post-perovskite magnesium metagermanate in Cmcm was studied in r²SCAN with spin–orbit coupling, where its energy separation of the spin-split valence bands equals 0.00 meV, its VB spin-splitting coefficient α equals 0.00 eV Å, its conduction-band spin splitting equals 0.00 meV and its conduction-band spin-splitting coefficient α equals 0.00 eV Å.
Within r²SCAN with spin–orbit coupling, RbTl$_{2}$ScBr$_{6}$ in R-3 is found to have an energy separation of the spin-split valence bands of 0.00 meV, a VB spin-splitting coefficient α of 0.00 eV Å, a CB split-off energy of 0.097 eV, a conduction-band spin splitting of 0.00 meV and a conduction-band spin-splitting coefficient α of 0.00 eV Å.
CaSi(PO$_{4}$)$_{2}$ in C2/m was studied in r²SCAN with spin–orbit coupling, where its energy separation of the spin-split valence bands equals 0.00 meV, its VB spin-splitting coefficient α equals 0.00 eV Å, its conduction-band spin splitting equals 0.00 meV and its conduction-band spin-splitting coefficient α equals 0.00 eV Å.
IrAsSe in Pca2$_{1}$ was studied in r²SCAN with spin–orbit coupling, where its energy separation of the spin-split valence bands equals 61 meV, its conduction-band spin splitting equals 10 meV and its conduction-band spin-splitting coefficient α equals 0.24 eV Å.
α-Mg2V2O7 in P21/c was studied in r²SCAN with spin–orbit coupling, where its energy separation of the spin-split valence bands equals 0.00 meV, its VB spin-splitting coefficient α equals 0.00 eV Å, its conduction-band spin splitting equals 0.00 meV and its conduction-band spin-splitting coefficient α equals 0.00 eV Å.
Within r²SCAN with spin–orbit coupling, Na$_{3}$PaS$_{4}$ in Cmmm is found to have an energy separation of the spin-split valence bands of 0.00 meV, a VB spin-splitting coefficient α of 0.00 eV Å, a conduction-band spin splitting of 0.00 meV and a conduction-band spin-splitting coefficient α of 0.00 eV Å.
Within r²SCAN with spin–orbit coupling, C8H6AgN3O2 in P21/c is found to have an energy separation of the spin-split valence bands of 0.00 meV, a VB spin-splitting coefficient α of 0.00 eV Å, a conduction-band spin splitting of 0.00 meV and a conduction-band spin-splitting coefficient α of 0.00 eV Å.
C$_{14}$H$_{16}$N$_{2}$OS in P2$_{1}$ was studied in r²SCAN with spin–orbit coupling, where its energy separation of the spin-split valence bands equals 0.00 meV and its conduction-band spin splitting equals 0.00 meV.
Within r²SCAN with spin–orbit coupling, CsPbSbBr6 in P312 is found to have an energy separation of the spin-split valence bands of 45 meV and a conduction-band spin splitting of 0.00 meV.
Within r²SCAN with spin–orbit coupling, Li$_{4}$GaSbO$_{6}$ in C2 is found to have an energy separation of the spin-split valence bands of 2 meV and a conduction-band spin splitting of 0.00 meV.
Within r²SCAN with spin–orbit coupling, IrSbP in P2$_{1}$/c is found to have an energy separation of the spin-split valence bands of 0.00 meV, a VB spin-splitting coefficient α of 0.00 eV Å, a conduction-band spin splitting of 0.00 meV and a conduction-band spin-splitting coefficient α of 0.00 eV Å.
Within r²SCAN with spin–orbit coupling, AgMgF$_{3}$ in Pnma is found to have an energy separation of the spin-split valence bands of 0.00 meV, a VB spin-splitting coefficient α of 0.00 eV Å, a conduction-band spin splitting of 0.00 meV and a conduction-band spin-splitting coefficient α of 0.00 eV Å.